Simulation summary

We ran r2SCAN meta-GGA on Sr₂Ca₃Si₄ (space group P2₁/c, #14) and found that its Sr 4d contribution to N(E_F) in states per eV per Sr atom is 0.59, its Ca 3d contribution to N(E_F) in states per eV per Ca atom is 0.47 and its Si 3p contribution to N(E_F) in states per eV per Si atom is 0.95.
We ran r2SCAN meta-GGA on Mn₂₃B₂C₄ (space group Imm2, #44) and found that its Mn 3d contribution to N(E_F) in states per eV per Mn atom is 0.65, its B 2p contribution to N(E_F) in states per eV per B atom is 0.14 and its C 2p contribution to N(E_F) in states per eV per C atom is 0.11.
We ran r2SCAN+rVV10 on Sc₄SnTe₄ (space group C2/m, #12) and found that its Sc 3d contribution to N(E_F) in states per eV per Sc atom is 0.20, its Sn 5s contribution to N(E_F) in states per eV per Sn atom is 0.00, its Sn 5p contribution to N(E_F) in states per eV per Sn atom is 0.13, its Te 5s contribution to N(E_F) in states per eV per Te atom is 0.001 and its Te 5p contribution to N(E_F) in states per eV per Te atom is 0.049.
We ran r2SCAN meta-GGA on Ti₈Ge₂C₃N₃ (space group P3̄m1, #164) and found that its Ti 3d contribution to N(E_F) in states per eV per Ti atom is 0.52, its Ge 4s contribution to N(E_F) in states per eV per Ge atom is 0.019, its Ge 4p contribution to N(E_F) in states per eV per Ge atom is 0.16, its C 2p contribution to N(E_F) in states per eV per C atom is 0.046 and its N 2p contribution to N(E_F) in states per eV per N atom is 0.082.
When Hf₂MoB₂ (space group P4/mbm, #127) is calculated with r2SCAN meta-GGA, the Hf 5d contribution to N(E_F) in states per eV per Hf atom is 0.37, the Mo 4d contribution to N(E_F) in states per eV per Mo atom is 1.00 and the B 2p contribution to N(E_F) in states per eV per B atom is 0.18.
We ran r2SCAN meta-GGA on Zr₆RhSe₂ (space group P6̄2m, #189) and found that its Zr 4d contribution to N(E_F) in states per eV per Zr atom is 0.67, its Rh 4d contribution to N(E_F) in states per eV per Rh atom is 0.30 and its Se 4p contribution to N(E_F) in states per eV per Se atom is 0.047.
We ran r2SCAN meta-GGA on Y2AgZn2 (space group C2/m) and found that its Y 4d contribution to N(E_F) in states per eV per Y atom is 0.97, its Ag 4d contribution to N(E_F) in states per eV per Ag atom is 0.048 and its Zn 3d contribution to N(E_F) in states per eV per Zn atom is 0.010.
We ran r2SCAN meta-GGA on BaInGe (space group P3m1, #156) and found that its Ba 5d contribution to N(E_F) in states per eV per Ba atom is 0.55, its In 5s contribution to N(E_F) in states per eV per In atom is 0.043, its In 5p contribution to N(E_F) in states per eV per In atom is 0.29, its Ge 4s contribution to N(E_F) in states per eV per Ge atom is 0.019 and its Ge 4p contribution to N(E_F) in states per eV per Ge atom is 0.26.
We ran r2SCAN meta-GGA on Ca₁₀Pt₇Si₃ (space group P6₃/mcm, #193) and found that its Ca 3d contribution to N(E_F) in states per eV per Ca atom is 0.12, its Pt 5d contribution to N(E_F) in states per eV per Pt atom is 0.080 and its Si 3p contribution to N(E_F) in states per eV per Si atom is 0.28.
When Sr₃Au₄Al₇ (space group C2/m, #12) is calculated with r2SCAN meta-GGA, the Sr 4d contribution to N(E_F) in states per eV per Sr atom is 0.49, the Au 5d contribution to N(E_F) in states per eV per Au atom is 0.074 and the Al 3p contribution to N(E_F) in states per eV per Al atom is 0.38.
When Mg₂Pd₅Sb (space group Pbam, #55) is calculated with r2SCAN meta-GGA, the Pd 4d contribution to N(E_F) in states per eV per Pd atom is 0.29, the Sb 5s contribution to N(E_F) in states per eV per Sb atom is 0.12 and the Sb 5p contribution to N(E_F) in states per eV per Sb atom is 0.45.
When Y₄SnAsSe₂ (space group P2/m, #10) is calculated with r2SCAN+rVV10, the Y 4d contribution to N(E_F) in states per eV per Y atom is 0.37, the Sn 5s contribution to N(E_F) in states per eV per Sn atom is 0.002, the Sn 5p contribution to N(E_F) in states per eV per Sn atom is 0.15, the As 4s contribution to N(E_F) in states per eV per As atom is 0.002, the As 4p contribution to N(E_F) in states per eV per As atom is 0.058 and the Se 4p contribution to N(E_F) in states per eV per Se atom is 0.053.